First-principles data

Crystal  System  Method  Remark  Result
second intermediate of the Si(GeH3)(OH)2–GeH3 cluster (modelling SiGe) during hydrolytic cleavage of its Si–Ge bond in water  3 further explicit waters, in pure water, associative path; at this point: with the bond broken and a new group on the center  ωB97M-V/SMD//B3LYP-D4  -  charge of the departing Ge atom in the intrinsic atomic orbital basis -0.29 e
a-In–Ga–Zn–O with cation ratio In:Ga:Zn = 4:1:1  O atom (bonded to 3 In and 1 Zn; 2.80 Å from the defect) at interstitial H (charge -1; as a hydroxyl; nearest metals Zn at 2.4 Å, In at 2.5 Å, Zn at 2.7 Å, In at 2.8 Å and In at 3.0 Å)  r²SCAN  such values missed their lab check; a learned potential made the glass; it may ionize in a larger cell; metals trap two of the electrons, and in HSE06 such forms are almost never as stable as charge +1  ¹⁷O quadrupole coupling constant (C_Q) 3.67 MHz; EFG asymmetry parameter η 0.17